| crystal | symmetry | system | method | remark | result |
|---|---|---|---|---|---|
| In2Te5 | C2/m | sheet, 2 layers | HISS | - | E<sub>vac</sub> − E<sub>CBM</sub> 3.9 eV |
| In<sub>2</sub>Te<sub>8</sub>Zn<sub>5</sub> | I-4m2, #119 | - | DFT (r2SCAN) | - | average volume per atom 31 Å³ per atom |
| Sc2ZrAl5 | I4/mmm | - | mBEEF | doubtful: it includes the strain energy of another functional's geometry | formation energy per atom -0.5 eV/atom |
| In<sub>2</sub>PdZr | Cmcm, #63 | (110) face, 8.1 Å thick | MS1 | - | electron work function 3.4 eV |